Y$_3$CuSi$_2$Al$_3$ in P$\bar{6}$2m, #189, cell parameters taken from Y$_3$CuGa$_2$Al$_3$ by SCAN → calculated band gap 0.00 eV
SnGeTe4 in P-42c by r2SCAN (remark: doubtful: it relaxed to a cell whose proportions differ from the given one's by over 8%) → calculated band gap 0.07 eV
CuGe$_2$As$_3$ in Cm, #8 by HSEsol → calculated band gap 0.00 eV
Ir$_2$Rh$_2$Cu in Cm, #8, under 20 GPa by HSE06 → calculated band gap 0.00 eV